{"compound": "net ALD cycle RhCl(CO)₂ (g) + 1/6 Al(CH₃)₃ (g) → Rh (s) + 1/6 AlCl₃ (g) + 1/2 CH₃Cl (g) + 2 CO (g)", "method": "rev-vdW-DF2", "remark": "this method missed its lab check, putting depositions too far uphill", "ΔE_el for the reaction [eV]": 0.05, "ΔG at 200 °C with each gas at 1 bar [eV]": -0.84, "ΔG at 300 °C with each gas at 1 bar [eV]": -1.01, "ΔG at 400 °C with each gas at 1 bar [eV]": -1.17}
{"compound": "reaction 3 Al3Ti(s) + AlH3(N(CH3)3)(g) → AlN(s) + 3 TiC(s) + 9 Al(s) + 6 H2(g)", "method": "RPBE//rev-vdW-DF2", "remark": "this method missed its lab check, putting depositions too far uphill", "ΔE_el for the reaction [eV]": -1.25, "ΔG at 200 °C with each gas at 1 bar [eV]": -5.11, "ΔG at 300 °C with each gas at 1 bar [eV]": -5.69, "ΔG at 400 °C with each gas at 1 bar [eV]": -6.28}
{"compound": "reaction Ni(EtCp)2(g) + Si2H6(g) → NiSi2(s) + 2 cyclo[C(CCH2)CHCHCHCH](g) + 6 H2(g)", "method": "rev-vdW-DF2", "remark": "this method missed its lab check, putting depositions too far uphill", "ΔE_el for the reaction [eV]": 3.70, "ΔG at 200 °C with each gas at 1 bar [eV]": -0.73, "ΔG at 300 °C with each gas at 1 bar [eV]": -1.47, "ΔG at 400 °C with each gas at 1 bar [eV]": -2.22}
{"compound": "the reaction Ru(CH2CHCHCH2)(CO)3(g) + 3/4 CH3CH(CH3)OH(g) → Ru(s) + 3/4 CH3C(CH2)OH(g) + 1/4 CH2CHCHCH2(g) + 3 CH2CO(g)", "method": "rev-vdW-DF2", "remark": "this method missed its lab check, putting depositions too far uphill", "ΔE_el for the reaction [eV]": 3.43, "ΔG at 200 °C with each gas at 1 bar [eV]": 1.41, "ΔG at 300 °C with each gas at 1 bar [eV]": 1.04, "ΔG at 400 °C with each gas at 1 bar [eV]": 0.67}